First-principles data

Crystal & Space group & Case & Method & Remark & Result \\
\hline
Ga$_{4}$InMgS$_{8}$ & F$\bar{4}$3m & -2% uniaxial deformation along [111] & r2SCAN & - & average DOS within approximately ±0.4 eV of the Fermi level 0.178 states/eV per atom; E(ε) − E(0) 2.437 meV per atom; axial stress under uniaxial loading (tensile positive) -1.942 GPa \\
tetragonal yttrium disilicide & - & +3% uniaxial deformation along [100] & PET-OMat-S (machine-learned potential) & - & min. optical phonon freq. at Γ (imag. as negative) 82.15 1/cm \\
CsCu$_{3}$SSe & P3m1 & - & r2SCAN & - & formation energy per atom -0.6 eV atom⁻¹ \\
Ca$_{2}$PdPt & Fm$\bar{3}$m & - & TPSS & - & formation energy per atom -0.7 eV atom⁻¹ \\
MgZnO2 & Pmmn & -1.5% biaxial strain in the (100) plane & rigid-ion Morse (force field) & - & E(ε) − E(0) 4.855 meV per atom; average in-plane stress (tensile positive) -5.706 GPa \\
In2Sb2S3Se3 & R3m & +2% biaxial strain in the (0001) plane, other dimensions held & r2SCAN+D3(BJ) & without LO-TO splitting & highest phonon wavenumber at q = 0 (without LO–TO splitting) 262 1/cm \\
K2NaH2F & Cm & -1.2% biaxial strain in the (001) plane & r2SCAN & - & unit cell dimension a 19.14 Å; lattice parameter b 3.680 Å; c-axis lattice parameter 6.549 Å; density ρ 1.866 g/cm³; average distance from each atom to its closest neighbor 2.526 Å; shortest bond length from K to its first coordination sphere 2.581 Å \\
Sr2PbO4-type cadmium orthostannate & - & - & r2SCAN & - & min. optical phonon freq. at Γ (imag. as negative) 76.91 1/cm; orientation-averaged phonon thermal conductivity at 300 K 6.991 W/m·K; isotopically pure lattice thermal conductivity κ$_{pure}$ at 300 K, averaged over x, y and z 7.067 W/m·K \\
CoNi$_{5}$ & Cmmm & in the CoCu$_{5}$ lattice & PBEsol & without LO-TO splitting & highest phonon wavenumber at q = 0 (without LO–TO splitting) 250 1/cm \\
B$_{2}$Ti$_{3}$ & P4/mbm & - & r2SCAN & - & phonon-limited basal-plane resistivity at 300 K 48.10 μΩ·cm; ρ$_{c}$ (phonon-limited, 300 K) 52.24 μΩ·cm; dimensionless electron–phonon coupling λ$_{el}$-ph 0.769; mean free path of electrons at 300 K 1.831 nm \\
Br$_{2}$HfI$_{4}$Ru & C2/m & - & PET-MAD-S 1.6+D3(BJ) (machine-learned potential) & - & bulk modulus K 16 GPa \\
H$_{2}$RbSi & C2 & -1% isotropic strain within the (100) plane & HSE03 & - & calculated VBM–CBM gap 2.7 eV \\